Computed values

According to r2SCAN, a neutral Va$_\text{In}$ center (site 2 of 2) in monoclinic ordered In$_{0.6}$Ga$_{0.4}$P (space group C2) (30-atom supercell) has an average outward displacement of the defect's nearest neighbors of -0.080 Å and a maximum host-atom displacement Δr$_{max}$ of 0.203 Å.

According to r2SCAN, a neutral Pt vacancy (next to 6 Pt, 1 Sc and 7 Y) in Y5ScPt6 (space group C2/m) (24-atom cell) has an average outward displacement of the defect's nearest neighbors of -0.020 Å and a maximum host-atom displacement Δr$_{max}$ of 0.103 Å.

According to r2SCAN, a neutral P$_\text{Pb}$ center in hexagonal KPbP (space group P6$_{3}$mc) (24-atom supercell) has an average outward displacement of the defect's nearest neighbors of -0.334 Å and a maximum host-atom displacement Δr$_{max}$ of 0.334 Å.

According to r2SCAN, a neutral Va$_\text{O}$ center (site 4 of 4) in monoclinic HfGe$_{3}$O$_{8}$ (space group P2/m) (48-atom supercell) has an average outward displacement of the defect's nearest neighbors of -0.146 Å and a maximum host-atom displacement Δr$_{max}$ of 0.515 Å.